Calculated properties

Compound, System, Method, Remark, min E_seg vs. substitutional solute in bulk W (E_seg < 0: segregation favored) [eV]
Al at the Σ5 (210)[001] symmetric tilt grain boundary in bcc W, one solute atom per 0.90 nm², DFT-PBEsol, the same calculation in r2SCAN missed its lab check, -0.76